Calculated properties

According to a mean-field microkinetic model on rev-vdW-DF2 (worse than guessing on published processes), three-step thermal ALD of Rh on Rh(100) using MeCpRh(CHD), then O3, then H2 (doses: 10 Pa for 2 s then 100 Pa for 10 s then 100 Pa for 10 s, with 5 s purges, chd: 1,3-cyclohexadiene) (remark: this model missed its lab check; the model has no sink for the precursor's carbon, so any that stays limits growth; no sign that the precursor is stable; saturation is unsure, as dense layers rebuild the surface; the precursor may go on decomposing, so the real window may end far lower; the film may be impure) has a maximum deposition temperature within the ALD window, scanned from 50 to 400 °C of 400 °C.